At the LAK on r2SCAN geometries level, an In atom (bonded to 5 O; to 6 O without the defect; 2.57 Å from the defect) at an O vacancy holding two H (charge +2; as one H on metal and a hydroxyl; the missing O was bonded to 4 In; nearest metals In at 2.3 Å, In at 2.3 Å, In at 2.3 Å, In at 2.6 Å and Ga at 3.6 Å) in underdense amorphous InGaZnO4 of density 5.53 g/cm³ (remark: such values missed their lab check, which had only other elements; a learned potential made the glass) shows a quadrupole coupling constant C_Q of ¹¹⁵In of 329 MHz.